CaGa2S4 in Cccm was studied in r2SCAN, where its cell parameter a equals 6.011 Å, its cell length b equals 10.15 Å, its c equals 10.18 Å, its mass per unit volume equals 3.292 g/cm3 and its mean nearest-neighbour distance equals 2.376 Å.

In3Al2P4Sb in Imm2 (+1.6% uniaxial strain along [100]) was studied in HSE06, where its cell parameter a equals 4.192 Å, its cell length b equals 4.150 Å, its c equals 29.07 Å, its mass per unit volume equals 4.229 g/cm3, its mean nearest-neighbour distance equals 2.498 Å and its distance from indium to the closest atom in its first coordination shell equals 2.552 Å.

Within r²SCAN+rVV10, BNiRh2Sc in P4/mmm is found to have an average DOS within approximately ±0.2 eV of the Fermi level of 0.056 states/eV per atom.

Within r2SCAN, MgAgVO4 in I-4 is found to have an enthalpy of formation of -2.20 eV/atom.

Within PBEsol, AgAsO4Sr in Cmcm is found to have a transverse elastic wave velocity in the polycrystal of 2.153 km/s and a Debye characteristic temperature from elastic data of 293.3 K.

Within evGW0@r²SCAN, HfSSe in P3m1 (at 8 GPa) is found to have a calculated lowest direct bandgap of 1.856 eV.

Within optB88-vdW, ordered Hf0.5Ti0.5Al in P4/mmm (shear strain of +4.5% between the [001] and [110] directions) (remark: without LO-TO splitting) is found to have a top zone-centre optical mode of 311 cm-1.

Within r2SCAN, Mg3MoRh6W2 in Cmmm is found to have an average DOS within approximately ±0.4 eV of the Fermi level of 0.568 states/eV per atom, an ω_max(Γ) of the simulation cell of 337.7 cm-1 and a mixing energy relative to MgWRh2 and MgMoRh2 in the P4/mmm structure of -2.684 meV/atom.

Within LDA, Pt4S4Si3Sn in P1 (remark: doubtful: it includes the strain energy of another functional's geometry) is found to have an enthalpy of formation of -0.79 eV/atom.

Within TASK, Al3LaN6Sc2 in P3m1 (constrained to the YSc2Al3N6 lattice) is found to have an average DOS within approximately ±0.4 eV of the Fermi level of 0.096 states/eV per atom.

IrNaTe2 in P6_3/mmc ((0001) plane strained biaxially by -1.5%) was studied in MS1, where its volume per atom equals 25.4 Å³/atom.

Within r²SCAN+D3(BJ), AgCuAl4 in P4/mmm is found to have a volume per atom of 16.8 Å³/atom.